Simulation summary

| Compound | Space group | System | Method | Result |
|---|---|---|---|---|
| t-tellurium | - | (10-11) surface plane, 12.6-Å-thick slab | PBE | average nearest-neighbor distance 2.863 Å; extent of the slab's atomic coordinates along the surface normal 9.990 Å; minimum interatomic distance 2.787 Å |
| 1T-hafnium diselenide | No. 164 | isolated sheet, layer count 3 | LDA | conduction band minimum below the vacuum level 5.35 eV |